Mg<sub>2</sub>Cd<sub>3</sub>ZnO<sub>6</sub> (#5) | PBEsol0 | volume: 16.6 Å³/atom